First-principles data

Ru(0001) fully covered with fcc-site H, Cl atom (bonded to 3 Ru of the surface) of adsorbed atomic Cl, surface concentration Γ = 0.99 nm⁻² by r2SCAN ΔSCF on r2SCAN+rVV10 geometries => core-level Cl 2p3/2 binding energy (from the Fermi level, calibrated to one measured line) 198.38 eV
bare (111)-oriented iridium surface, Cl atom (in Cl2Si; bonded to Si, and to Ir of the surface) of reacted Si2Cl6 (split into Cl2Si (on Ir), Cl3Si (on Ir) and Cl (on Ir)), surface concentration Γ = 0.98 nm⁻² by RPBE ΔSCF on r2SCAN+rVV10 geometries (remark: its lab check passed, but had no case like this; other products may be lower) => core-level Cl 2p3/2 binding energy (from the Fermi level, calibrated to one measured line) 198.78 eV
NH2/H-terminated Si(100)-(2×1) (one of each per dimer, all NH2 on the same side of the dimer row), Cl atom (bonded to Si of the surface) of reacted ClF3 (split into Cl (on Si) and 3 × F (on Si)), surface concentration Γ = 0.85 nm⁻² by PBEsol ΔSCF on r2SCAN+rVV10 geometries (remark: other products may be lower) => core-level Cl 2p3/2 binding energy (from the vacuum level of the adsorbate-free surface, calibrated to one measured line) 204.07 eV
amorphous InGaZnO4 with a surface OH density of 6.9 nm⁻², Cl atom (in Cl2Ga; bonded to Ga; one of 2 alike) of reacted GaCl3 (split into Cl2Ga (on O) and Cl (on Zn)), surface concentration Γ = 0.86 nm⁻² by HSE06 ΔSCF on r2SCAN+rVV10 geometries (remark: its lab check passed, but had no case like this; one small patch, and a learned potential made the glass; the surface is metastable, as it has a lower form; other products may be lower) => core-level Cl 2p3/2 binding energy (from the vacuum level of the adsorbate-free surface, calibrated to one measured line) 204.15 eV
hydroxylated (-111) surface of monoclinic HfO2 with 2.3 terminal and 2.3 bridging OH groups per nm², Cl atom (in Cl4Mo; bonded to Mo, and to Hf of the surface; Cl-Mo 2.50 Å, Cl-surface Hf 2.68 Å; one of 2 alike) of the adsorbed product of the step O-H* + MoCl5 → O-MoCl4* + HCl, surface concentration Γ = 0.76 nm⁻² by r2SCAN ΔSCF on r2SCAN+rVV10 geometries (remark: its lab check passed, but had no case like this; the product may have lower forms) => core-level Cl 2p3/2 binding energy (from the vacuum level of the adsorbate-free surface, calibrated to one measured line) 203.71 eV
clean NiAl(110) slab, Cl atom (bonded to Si; one of 2 alike) of intact adsorbed SiH2Cl2, surface concentration Γ = 1.08 nm⁻² by PBEsol ΔSCF on r2SCAN+rVV10 geometries (remark: its lab check passed, but had no case like this; partly dissociated, with a bond stretched by over 18%) => core-level Cl 2p3/2 binding energy (from the Fermi level, calibrated to one measured line) 199.20 eV
bare (0001) surface of α-Al2O3, Cl atom (in Cl3Hf; bonded to Hf, and to Al of the surface; Cl-Hf 2.67 Å, Cl-surface Al 2.30 Å) of the adsorbed product of the step HfCl4 → HfCl3* + Cl*, surface concentration Γ = 0.73 nm⁻² by r2SCAN ΔSCF on r2SCAN+rVV10 geometries (remark: its lab check passed, but had no case like this; the product may have lower forms) => core-level Cl 2p3/2 binding energy (from the vacuum level of the adsorbate-free surface, calibrated to one measured line) 204.19 eV
4H-SiC(0001) with a monolayer of OH (one on each top Si site), Cl atom (in ClMoO2; bonded to Mo) of the adsorbed product of the step O-H* + MoO2Cl2 → O-MoO2Cl* + HCl, surface concentration Γ = 1.02 nm⁻² by PBEsol ΔSCF on r2SCAN+rVV10 geometries (remark: its lab check passed, but had no case like this; an idealized termination; the product may have lower forms) => core-level Cl 2p3/2 binding energy (from the vacuum level of the adsorbate-free surface, calibrated to one measured line) 203.37 eV
amorphous SiO2 with a surface OH density of 4.1 nm⁻², Cl atom (in Cl3Ta; bonded to Ta; accepting an H bond from O; Cl-Ta 2.37 Å) of the adsorbed product of the step O-H* + O-TaCl4* → (O)2TaCl3* + HCl (earlier: TaCl5 binds at O-H and loses Cl as HCl), surface concentration Γ = 0.69 nm⁻² by PBEsol ΔSCF on r2SCAN+rVV10 geometries (remark: its lab check passed, but had no case like this; one small patch, and a learned potential made the glass; the surface is metastable, as it has a lower form; the product may have lower forms) => core-level Cl 2p3/2 binding energy (from the vacuum level of the adsorbate-free surface, calibrated to one measured line) 204.85 eV
bare (111)-oriented rhodium surface, Cl atom (bonded to B, and to Rh of the surface; one of 3 alike) of intact adsorbed BCl3, surface concentration Γ = 1.01 nm⁻² by RPBE ΔSCF on r2SCAN+rVV10 geometries (remark: its lab check passed, but had no case like this; at best metastable, as a reacted form is lower) => core-level Cl 2p3/2 binding energy (from the Fermi level, calibrated to one measured line) 199.07 eV
clean β-Si3N4(0001) surface, Cl atom (bonded to Al, and to Si of the surface) of intact adsorbed AlMe2Cl, surface concentration Γ = 0.67 nm⁻² by PBEsol ΔSCF on r2SCAN+rVV10 geometries (remark: its lab check passed, but had no case like this; the surface is metastable, as it has a lower form; at best metastable, as a reacted form is lower) => core-level Cl 2p3/2 binding energy (from the vacuum level of the adsorbate-free surface, calibrated to one measured line) 206.42 eV
gaseous dichlorodioxomolybdenum (MoO2Cl2), Cl atom (bonded to Mo; one of 2 alike), isolated molecule by RPBE ΔSCF on r2SCAN+rVV10 geometries (remark: its lab check passed, but lacked some of these elements) => core-level Cl 2p3/2 binding energy (from the vacuum level, calibrated to one measured line) 206.42 eV, core-level Cl 2p3/2 binding-energy shift (relative to Cl bonded to H in gaseous HCl) -0.96 eV
bare (110)-oriented tungsten surface, Cl atom (bonded to Mo) of intact adsorbed MoCl5, surface concentration Γ = 0.88 nm⁻² by RPBE ΔSCF on r2SCAN+rVV10 geometries (remark: its lab check passed, but had no case like this; may be in another magnetic state; at best metastable, as a reacted form is lower; a charge-transfer final state, so the main line may lie higher) => core-level Cl 2p3/2 binding energy (from the Fermi level, calibrated to one measured line) 197.04 eV
(10-10)-oriented GaN whose outermost Ga atoms each carry one NH2 and whose outermost N atoms each carry one H, Cl atom (in ClMoO2; bonded to Mo) of the adsorbed product of the step N-H* + MoO2Cl2 → N-MoO2Cl* + HCl, surface concentration Γ = 1.01 nm⁻² by r2SCAN ΔSCF on r2SCAN+rVV10 geometries (remark: its lab check passed, but had no case like this; the product may have lower forms) => core-level Cl 2p3/2 binding energy (from the vacuum level of the adsorbate-free surface, calibrated to one measured line) 202.53 eV
bare (111)-oriented copper surface, Cl atom (bonded to Sb, and to Cu of the surface; one of 2 alike) of intact adsorbed SbCl3, surface concentration Γ = 1.14 nm⁻² by RPBE ΔSCF on r2SCAN+rVV10 geometries (remark: its lab check passed, but had no case like this; at best metastable, as a reacted form is lower) => core-level Cl 2p3/2 binding energy (from the Fermi level, calibrated to one measured line) 198.49 eV
gaseous tetrachlorooxomolybdenum (MoOCl4), Cl atom (bonded to Mo; one of 4 alike), molecule in vacuo by r2SCAN ΔSCF on r2SCAN+rVV10 geometries (remark: its lab check passed, but lacked some of these elements) => core-level Cl 2p3/2 binding energy (from the vacuum level, calibrated to one measured line) 205.79 eV, core-level Cl 2p3/2 binding-energy shift (relative to Cl bonded to H in gaseous HCl) -1.60 eV, initial-state part of the Cl 2p3/2 shift (relative to Cl bonded to H in gaseous HCl) 0.39 eV, final-state (screening) part of the Cl 2p3/2 shift (relative to Cl bonded to H in gaseous HCl) -1.99 eV
bare cubic TaN(100), distorted, Cl atom (bonded to Hf, and to Ta of the surface; one of 4 alike) of intact adsorbed HfCl4, coverage 0.65 per nm² by r2SCAN ΔSCF on r2SCAN+rVV10 geometries (remark: its lab check passed, but had no case like this; the thin slab distorts; the surface is metastable, as it has a lower form; the slab is probably too thin, so it may be 0.4 eV off) => core-level Cl 2p3/2 binding energy (from the Fermi level, calibrated to one measured line) 199.91 eV
clean RuAl(110) slab, Cl atom (in Cl4W; bonded to W, and to Ru of the surface) of reacted WCl6 (split into Cl4W (on Al and Ru) and 2 × Cl (on Al and Ru)), surface concentration Γ = 1.00 nm⁻² by RPBE ΔSCF on r2SCAN+rVV10 geometries (remark: its lab check passed, but had no case like this; other products may be lower) => core-level Cl 2p3/2 binding energy (from the Fermi level, calibrated to one measured line) 198.80 eV
bare monoclinic ZrO2(-111), Cl atom (in Cl2Hf; bonded to Hf, and to Zr of the surface) of the adsorbed product of the step HfCl3* → HfCl2* + Cl* (earlier: HfCl4 dissociates at its bond to Cl), coverage 0.75 per nm² by HSE06 ΔSCF on r2SCAN+rVV10 geometries (remark: its lab check passed, but had no case like this; the product may have lower forms) => core-level Cl 2p3/2 binding energy (from the vacuum level of the adsorbate-free surface, calibrated to one measured line) 204.04 eV
bare Mo(110), Cl atom (in ClSi; bonded to Si; one of 2 alike) of reacted Si2Cl6 (split into 2 × ClSi (on Mo) and 4 × Cl (on Mo)), coverage 0.89 per nm² by r2SCAN ΔSCF on r2SCAN+rVV10 geometries (remark: its lab check passed, but had no case like this; other products may be lower) => core-level Cl 2p3/2 binding energy (from the Fermi level, calibrated to one measured line) 199.00 eV
clean TiN(100) slab, Cl atom (bonded to Ti of the surface) of reacted HCl (split into Cl (on Ti) and H (on Ti)), surface concentration Γ = 0.86 nm⁻² by r2SCAN ΔSCF on r2SCAN+rVV10 geometries (remark: its lab check passed, but had no case like this; other products may be lower) => core-level Cl 2p3/2 binding energy (from the Fermi level, calibrated to one measured line) 198.04 eV
bare CoSi2(111), ending in a Si-Co-Si trilayer, Cl atom (bonded to In, and to Si of the surface; one of 2 alike) of intact adsorbed InCl3, coverage 0.91 per nm² by r2SCAN ΔSCF on r2SCAN+rVV10 geometries (remark: its lab check passed, but had no case like this; at best metastable, as a reacted form is lower) => core-level Cl 2p3/2 binding energy (from the Fermi level, calibrated to one measured line) 198.60 eV
clean C54-TiSi2(001) slab, Cl atom (in AlCl3; bonded to Al, and to Ti of the surface; one of 3 alike) of reacted AlCl3 (inserted into a surface bond), surface concentration Γ = 0.64 nm⁻² by r2SCAN ΔSCF on r2SCAN+rVV10 geometries (remark: its lab check passed, but had no case like this; the thin slab distorts; the surface is metastable, as it has a lower form; other products may be lower) => core-level Cl 2p3/2 binding energy (from the Fermi level, calibrated to one measured line) 199.34 eV
H-terminated Si0.5Ge0.5(100)-(2×1) (one H per dimer atom), Cl atom (bonded to Si of the surface) of reacted Cl2 (split into Cl (on Ge) and Cl (on Si)), surface concentration Γ = 0.82 nm⁻² by PBEsol ΔSCF on r2SCAN+rVV10 geometries (remark: one random arrangement of the alloy; other products may be lower) => core-level Cl 2p3/2 binding energy (from the vacuum level of the adsorbate-free surface, calibrated to one measured line) 203.79 eV
bare (100)-oriented germanium surface with asymmetric dimers in a primitive (2×2) pattern, Cl atom (in ClH2Si; bonded to Si) of reacted SiH2Cl2 (split into ClH2Si (on Ge) and Cl (on Ge)), surface concentration Γ = 0.78 nm⁻² by r2SCAN ΔSCF on r2SCAN+rVV10 geometries (remark: its lab check passed, but had no case like this; other products may be lower) => core-level Cl 2p3/2 binding energy (from the vacuum level of the adsorbate-free surface, calibrated to one measured line) 204.39 eV